{"compound": "NbNiCuAl", "space_group": "No. 187", "method": "r2SCAN", "formation energy [eV atom⁻¹]": -0.30}
{"compound": "Hg5S3SeTe", "space_group": "R3m", "method": "MACE-MPA-0 (machine-learned potential)", "formation energy [eV atom⁻¹]": -0.14}
{"compound": "Ca3PI3", "space_group": "Pmm2", "method": "PBEsol", "formation energy [eV atom⁻¹]": -1.49}
{"compound": "Zn6S5Se", "space_group": "C2/m", "method": "r2SCAN", "formation energy [eV atom⁻¹]": -0.65}
{"compound": "YAlO3", "space_group": "No. 74", "measured": "YAlO3 (perovskite, Pnma): formation enthalpy = -1813.4 kJ/mol (298 K)", "method": "PBEsol", "formation energy [eV atom⁻¹]": -3.40}
{"compound": "Ca2La4CoNi3", "space_group": "Cm", "method": "LDA", "remark": "doubtful: it includes the strain energy of another functional's geometry", "formation energy [eV atom⁻¹]": -0.17}
{"compound": "SrCdC2N4", "space_group": "No. 63", "method": "SevenNet-0 (machine-learned potential)", "formation energy [eV atom⁻¹]": -0.44}
{"compound": "AgCuAl2", "space_group": "No. 119", "method": "PET-OMat-S (machine-learned potential)", "formation energy [eV atom⁻¹]": -0.06}
{"compound": "HfNi2Ge", "space_group": "No. 194", "method": "PBEsol", "formation energy [eV atom⁻¹]": -0.67}
{"compound": "TaMoZn4", "space_group": "No. 216", "method": "PBEsol", "formation energy [eV atom⁻¹]": -0.10}
{"compound": "Na3AgI3Br", "space_group": "No. 221", "method": "SevenNet-0 (machine-learned potential)", "formation energy [eV atom⁻¹]": -1.17}
{"compound": "Ca2PdCu", "space_group": "Fm-3m", "method": "HSE06", "formation energy [eV atom⁻¹]": -0.40}
{"compound": "Zr2Rh6B", "space_group": "No. 225", "method": "LDA", "formation energy [eV atom⁻¹]": -0.87}
{"compound": "TlGa3Al2P6", "space_group": "No. 156", "method": "vdW-DF-cx", "remark": "doubtful: it includes the strain energy of another functional's geometry", "formation energy [eV atom⁻¹]": -0.32}
{"compound": "Ca2Ni3Au", "space_group": "No. 166", "method": "PET-OMat-S (machine-learned potential)", "formation energy [eV atom⁻¹]": -0.33}
{"compound": "Ba2HgAuAs2", "space_group": "P-6m2", "method": "PBEsol", "formation energy [eV atom⁻¹]": -0.80}